With PBE+D3(BJ), we obtain for a neutral S vacancy defect (Vac_S) in hexagonal STeW (P-6m2) (under -1.2% of biaxial strain in the (0001) plane, 24-atom cell) a mean outward shift of the defect site's first shell of neighbours of -0.025 Å and a largest shift of a host atom of 0.033 Å.
Calculations on a (11-20) slab of ferroelectric lithium niobate (10.3 Å film) with AM05 yield a calculated smallest direct gap of 3.109 eV. In the lab, bulk LiNbO3 (R3c) shows a smallest direct gap of 3.8 eV (single crystal, optical absorption).
Calculations on rock-salt nickel oxide with rev-vdW-DF2 (remark: doubtful) yield a density of states within about 0.2 eV of the Fermi level of 0.868 states/eV per atom and a mean Fermi velocity of 4.333 10⁵ m/s.
Calculations on a neutral S-on-Se antisite (S_Se) (next to 3 Mo) in trigonal ordered W0.25Mo0.75S1.5Se0.5 (P3m1) (36-atom cell, from the pure elements) with PET-OMat-S (machine-learned potential) (remark: doubtful: it includes the strain energy of another functional's geometry) yield a formation energy of -0.46 eV.
Calculations on CuPt-ordered Ga0.5Al0.5As with r²SCAN (remark: doubtful: it includes the strain energy of another functional's geometry) yield a formation energy of -0.54 eV/atom.
With GGA-PBEsol, we obtain for Sc3Al2InN6 (Cm) a mean electron effective mass of 0.52 m_e.
With PBE+D3(BJ), we obtain for hexagonal Al2As3B3GaN3 (P-62m) a hole mass (harmonic mean over directions) of 0.200 m_e, a shear modulus (Hill average) of 44.83 GPa, a Young's modulus (Hill average) of 113.0 GPa, a highest zone-centre vibration of the computed cell of 937.7 cm⁻¹ and a Poisson's ratio (Hill average) of 0.261.
Calculations on monoclinic MoReS6W (Cm) with r2SCAN+D3(BJ) yield a lattice constant a of 16.65 Å, a lattice constant b of 3.159 Å, a lattice constant c of 6.376 Å, a density of 6.804 g/cm³, a mean distance to the nearest neighbour of 2.382 Å and a β of the conventional cell of 106.7 °.
Calculations on a neutral Sc interstitial in ScIn3N4 (Pm-3m) (32-atom cell, from the pure elements) with PET-OMat-S (machine-learned potential) yield a formation energy of 4.22 eV.
Calculations on a (10-10) slab of trigonal CoNi2Si6 (P-3m1) (9.8 Å film) with r²SCAN (remark: doubtful) yield a density of states within about 0.2 eV of the Fermi level of 0.273 states/eV per atom.
Calculations on a (11-20) slab of rhombohedral ordered AlP0.5As0.5 (R3m) (17.8 Å film) with HSE06@PBE yield an electron affinity of 4.23 eV.
Calculations on a Si-on-As substitution (Si_As) (site 3 of 4) in monoclinic ordered GaAs0.8Sb0.2 (Cm) (1 in 12) with MACE-MPA-0 (machine-learned potential) yield a substitution energy of 0.88 eV.